Crystal	Symmetry	Functional	Result
boron monoselenide (BSe)	P-3m1	HSE	calculated Eg^dir 3.97 eV; calculated band gap including spin-orbit coupling 2.72 eV
K2HfCl8	C2/m	HSE	calculated Eg^dir 4.40 eV; calculated band gap including spin-orbit coupling 4.40 eV; calculated Eg^dir (with SOC) 4.40 eV
TiGaRb2Cl6	C2/m	HSE	calculated Eg^dir 2.79 eV
Sb3O13P3	P2_1/m	HSE	calculated Eg^dir 2.45 eV; calculated band gap including spin-orbit coupling 2.43 eV; calculated Eg^dir (with SOC) 2.43 eV
GdLiS2	I4_1/amd	HSE	calculated Eg^dir 2.94 eV
Ti2PbO5	Pmmn	GW (G₀W₀@r2SCAN)	calculated Eg^dir 4.57 eV; Z factor at the valence band edge 0.77; quasi-particle pole strength at the conduction band bottom 0.74; calculated band gap including spin-orbit coupling 4.37 eV; calculated Eg^dir (with SOC) 4.55 eV
stannous metaphosphate (SnP2O6)	P2_1/c	HSE	calculated Eg^dir 5.68 eV; calculated band gap including spin-orbit coupling 5.51 eV; calculated Eg^dir (with SOC) 5.65 eV
Lu2Ru2O7	Fd-3m	HSE	calculated Eg^dir 1.77 eV